At the GGA-PBEsol level, Ti(0001)-supported Pd6 cluster (lowest-energy flat-lying configuration) (remark: the program warned about an electronic state; the slab's magnetism may be an artefact) shows a shortest Pd-Pd distance within the cluster of 2.75 Å, a shortest distance to a surface Ti atom of 2.46 Å, a net Hirshfeld spin moment on the cluster of 0.0 μB and an adhesion energy against the free cluster frozen in this shape (positive if bound) of 25.85 eV.